DFT results

DFT (PBEsol) gives spinel CoCr2O4 [Fd-3m] an a-axis length of 8.290 Å. As measured, it has a = 8.34 Å (H1_1 (spinel type), diffraction).

DFT-LDA predicts that MnP-type NiSi [Pnma] (remark: doubtful: it includes the strain energy of another functional's geometry) has a formation energy from the elements of -0.6 eV/atom. As measured, it has a formation enthalpy of -89.6 kJ/mol (298 K).

HSE06 hybrid DFT predicts that Si_{C}^{0} (next to 1 Hf and 3 Si) in HfSiC2 [P63mc] (biaxially strained by +0.8% in the (0001) plane (ordered-cell indices), supercell of 32 atoms) has a calculated widest band gap in the vicinity of the Fermi level of 1.357 eV and a calculated ε(lowest unoccupied) − ε(highest occupied) of 1.357 eV.

PBE+D3(BJ) predicts that H_{i}^{0} in epsilon-indium(II) selenide ((0001)-oriented, in-plane biaxial strain of -2%, supercell size 32 atoms) has a greatest distance moved by any host atom of 0.501 Å.

PBE+D3(BJ) predicts that BiSbSTe2 [R3m] has a formation energy from the elements of -0.2 eV/atom.

r2SCAN meta-GGA gives O_{F} in rhombohedral ferric fluoride (1 of 24 replaced) (remark: not the ground state) a substitution energy of 3.0 eV.

r2SCAN meta-GGA predicts that V_{Al}^{0} (site 1 of 4) in Al4TaTi [Amm2] (36-atom cell, chemical potentials of the pure elements) has an E_form of 1.7 eV.

r2SCAN meta-GGA predicts that a (100) film of CuNiCo (~12 Å thick ({0001} of the parent hexagonal lattice), outermost Co replaced by Rh) has a work function Φ of 5.4 eV.